Calculated properties

According to PBE0, SrBrF3 (space group P-6m2) (remark: without LO-TO splitting) has a highest-frequency Γ mode without LO–TO splitting of 489 cm^-1.
According to r2SCAN, Gd3NbO7 (space group Ama2) (remark: without LO-TO splitting) has a highest-frequency Γ mode without LO–TO splitting of 837 cm^-1.
According to r²SCAN+U, lanthanum vanadite (space group Pnma, No. 62) (remark: without LO-TO splitting) has a highest-frequency Γ mode without LO–TO splitting of 672 cm^-1.
At the HSEsol level, Li2Zr3Pt2AuIn3 (space group I-4m2, No. 119) (remark: without LO-TO splitting) shows a highest-frequency Γ mode without LO–TO splitting of 390 cm^-1.
At the r²SCAN+U level, iron(III) tantalate (space group P2_1/c, No. 14) (remark: without LO-TO splitting) shows a highest-frequency Γ mode without LO–TO splitting of 872 cm^-1.
According to r2SCAN, TiSnO4 (space group Cmmm, No. 65) (remark: without LO-TO splitting) has a highest-frequency Γ mode without LO–TO splitting of 783 cm^-1.
According to HSE06, Li2CuTaTe2S2 (space group Cmm2, No. 35) (remark: without LO-TO splitting) has a highest-frequency Γ mode without LO–TO splitting of 438 cm^-1.
According to HSE06, Cs2Hf3O6(O2) (space group C2/m, No. 12) (remark: without LO-TO splitting) has a highest-frequency Γ mode without LO–TO splitting of 953 cm^-1.
According to r²SCANh, MgZnIn4Ge2N8 (space group Pc, No. 7) (remark: without LO-TO splitting) has a highest-frequency Γ mode without LO–TO splitting of 747 cm^-1.
At the r²SCANh level, Ti2PoO6 (space group C2/c, No. 15) (remark: without LO-TO splitting) shows a highest-frequency Γ mode without LO–TO splitting of 825 cm^-1.
According to r2SCAN, Ba3Be4Si4B4O21 (space group Pmn2_1, No. 31) (remark: without LO-TO splitting) has a highest-frequency Γ mode without LO–TO splitting of 1408 cm^-1.
According to HSE06, PZT 75/25 (space group Pm, No. 6) (remark: without LO-TO splitting) has a highest-frequency Γ mode without LO–TO splitting of 781 cm^-1.